DFT results

r2SCAN meta-GGA predicts that a substitutional Mn impurity at the Rh site (Mn_Rh) in ScRh₂NiB (#123) (1-in-12 replacement) has a lattice constant a of 4.094 Å, a lattice constant c of 3.865 Å, a mean distance from the doped site to its 2 nearest neighbours of 1.972 Å and a change in volume per atom of -0.054 %. DFT-LDA gives a substitutional Hf impurity at the Nb site (Hf_Nb) in beta-diniobium carbide (#162) (1-in-18 replacement) (remark: doubtful: it includes the strain energy of another functional's geometry) a substitution energy of 0.02 eV.